crystal  space group  system  theory  remark  result
gaseous CuCl(thf)  -  name: chloro(tetrahydrofuran)copper  G0W0@ωB97X-D3(BJ)//ωB97X-D3(BJ)  not checked against measurements  binding energy of occupied level 1, counted from the highest, with levels of like energy grouped 8.7 eV; binding energy of occupied level 2, counted from the highest, with levels of like energy grouped 8.8 eV; binding energy of occupied level 3, counted from the highest, with levels of like energy grouped 9.7 eV; binding energy of occupied level 4, counted from the highest, with levels of like energy grouped 10.4 eV; binding energy of occupied level 5, counted from the highest, with levels of like energy grouped 10.5 eV; binding energy of occupied level 6, counted from the highest, with levels of like energy grouped 11.0 eV
Zn segregant at the O-terminated Cu(111)/SiO2(0001) coincidence interface (SiO2 as α-quartz)  -  1 solute per 0.66 nm², 4:1 surface unit cell match, twist angle 0°, SiO2 strain 2.8% and 2.8%  DFT-PBEsol  not checked against measurements; an idealized interface, with no sites tried inside the SiO2  solute segregation energy to the lowest-energy site from a substitutional site in bulk Cu (negative if bound) -0.45 eV
P21/c HfO2 with 6.25% of the cations replaced by La, charge-balanced by O vacancies at 1.56% site concentration  -  on a (111) polar-phase template at +1% epitaxial strain, in its own energetically favored orientation, one Hf30La2O63 quasirandom configuration  DFT (LDA)  not checked against measurements  energy relative to the polar orthorhombic Pca2_1 film 30.4 meV per formula unit
glassy InGaZnO4  -  O atom (bonded to 3 In; 3.28 Å from the defect) at an O vacancy with one H 2.2 Å away (charge -1; as H on metal; the missing O was bonded to 1 In, 1 Ga and 1 Zn; the metals nearest to the vacant site are In at 1.6 Å, Ga at 1.7 Å, Zn at 2.5 Å, Zn at 2.7 Å and Ga at 3.7 Å)  DFT-r2SCAN  such values missed their lab check; a learned potential made the glass; metals trap two of the electrons, and in HSE06 such forms are almost never as stable as charge +1  ¹⁷O quadrupole coupling constant (C_Q) 5.53 MHz; EFG asymmetry parameter η 0.41
zinc blende ZnS  F-43m, #216  substitutional phosphorus impurity at the sulfur site, net charge +3 e  DFT-r2SCAN  such values missed their lab check, which had only other elements  initial-state ΔE_B(S 2p), defective minus perfect crystal, for a single atom 3.7 Å from the defect centre (lower signed value of 2 site types there) 0.77 eV; initial-state S 2p core-level binding energy shift relative to the pristine crystal for an atom 3.7 Å from the defect center (higher value of 2 inequivalent site types at that distance) 1.14 eV; S 2p E_B(defective) − E_B(pristine) in the initial-state picture for an atom 3.8 Å from the defect centre 0.90 eV; Zn 2p E_B(defective) − E_B(pristine) in the initial-state picture for an atom 3.9 Å from the defect centre 1.40 eV; S 2p E_B(defective) − E_B(pristine) in the initial-state picture for an atom 3.9 Å from the defect centre 0.98 eV; S 2p E_B(defective) − E_B(pristine) in the initial-state picture for an atom 4.0 Å from the defect centre 1.24 eV
NH3* decomposition to NH2* and H* on the (110) face of molybdenum carrying 1.7 acetylacetonate groups per square nanometer  -  1.75 nm² cell, acac: acetylacetonate  optB88-vdW//rev-vdW-DF2  the same calculation in rev-vdW-DF2 missed its lab check on clean surfaces' barriers; the search may have missed a lower arrangement of the layer  E_TS − E_IS, with the adsorbed reactant as initial state 0.83 eV; reverse activation barrier from the separately adsorbed products 1.88 eV
carbon in-diffusion at the Al-terminated (001) surface of θ-CuAl2  -  1.4 C/nm², most stable site at depth ≤ 2.15 Å → most stable site at 2.15–5 Å depth  r2SCAN+rVV10 + harmonic transition-state theory on rescaled rev-vdW-DF2 geometries and vibrations  not checked against measurements  log10 of the rate coefficient in 1/s at 200 °C 7.3; log10 of the rate coefficient in 1/s at 300 °C 8.3; log10 of the rate coefficient in 1/s at 400 °C 9.0
diffusion of the pair of substitutional As and a vacancy on Si sites along the coincidence interface of tetragonal WSi2(110) with Ti-terminated TiN(111)  -  4:9 coincidence cell, rotation angle 0.2°, TiN strained by 1.2% and 0.4%  DFT-PBEsol  the same calculation in r2SCAN missed its lab check; an idealized interface  defect segregation energy with respect to bulk WSi2 (negative = bound) -0.91 eV
pre-reaction complex of the gas-phase ligand exchange AlF3 + BBr3 → AlBrF2 + BBr2F  -  in the singlet electronic state  PW6B95-D3(BJ)//ωB97X-D3(BJ)  not checked against measurements  H(298 K) − ΣH(free reactants, 298 K) -46.6 kJ/mol
Sc/W co-substituted Pca2₁ ZrO2 (Sc on 12.5% of cation sites, W on 6.25% of cation sites)  -  zero external stress, random alloy modelled by one Zr26Sc4W2O64 SQS  r2SCAN+rVV10  -  effective CN of O 3.3; d_mean(O), bond length 2.118 Å
fluorinated rutile SnO2(110) (9.3 F/nm²)  -  reaction Sn* + F* + HNMe2(g) → Sn(NMe2)* + HF(g) at a top Sn atom (originally bonded to 5 O and 1 F), in-plane supercell area: 1.29 nm2  HSE06-D3(BJ)//r2SCAN+rVV10  not checked against measurements; a ligand is more a radical than an anion; electrons also move or pair; its electronic state is in doubt; sensitive to the slab's thickness  ligand uptake energy (negative = exothermic) -0.03 eV
loss of one O atom from adsorbed O3 to the Ir(111) surface, leaving O2* and O*, at a PF3 precoverage of 2.9 per nm²  -  periodic surface cell of 1.03 square nanometres  harmonic transition-state theory on r2SCAN+rVV10//rev-vdW-DF2  the same calculation in rev-vdW-DF2 missed its lab check on clean surfaces' barriers; no saddle, as the path falls straight to the products  log10 of the reverse rate constant in s⁻¹ at 300 °C, per site at unit coverages -5.8; base-10 logarithm of the reaction probability per incident gas molecule at 300 °C, if not blocked by the layer 0.0
loss of one O atom from adsorbed HCHO to the Rh(111) surface, leaving CH2* and O*, at a CO precoverage of 9.9 per nm²  -  periodic surface cell of 1.01 square nanometres  rev-vdW-DF2  this method missed its lab check on clean surfaces' barriers  E_TS − E_IS, with the adsorbed reactant as initial state 1.50 eV; reverse activation barrier from the separately adsorbed products 1.13 eV; E_TS relative to the gas-phase reactant 0.72 eV; change in transition-state energy from the clean surface, with both energies relative to the gas 0.75 eV
O vacancy with added 2 H near the interface of SiO2 on relaxed Si0.25Ge0.75(001)  -  0.0 Å deep in a-SiO2, measured from interface 1  DFT-HSE06  one site in one model; the passivant doesn't stay bonded at the defect; this method missed its lab check  isotropic HFCC (29Si) of the atom with the largest spin population, charge state +1 -287.2 MHz
(101)-oriented alpha-cristobalite SiO2 with a silanol number of 4.9 OH/nm2 (all single silanols)  -  reaction O-Sn(tBu)(NMe2)2* + NH3 → O-Sn(tBu)(NH2)(NMe2)* + HNMe2 (co-reactant's ligand exchange; following O-H* + Sn(tBu)(NMe2)3 → O-Sn(tBu)(NMe2)2* + HNMe2; the grafted Sn is bonded to one O of the surface), computational cell spanning 1.63 nm^2  transition-state theory on r2SCAN+rVV10  this method missed its lab check on barriers; a lower path may exist  log10 of the first-order rate constant in s⁻¹ for barrier crossing from the adsorbed state at 300 °C 5.5; log10 of the first-order rate constant in s⁻¹ for barrier crossing from the adsorbed state at 400 °C 6.4
Zr(NMe2)4 adsorbed on β-Si3N4(0001) with 6.0 OH and 6.0 NH per nm²  -  coverage 0.67 per nm², intact  r2SCAN+rVV10  the surface is metastable, as it has a lower form; at best metastable, as a reacted form is lower in r2SCAN+rVV10  net atoms-in-molecules (Bader) charge on the adsorbate 0.15 e; ΔE_vac on adsorption -1.26 eV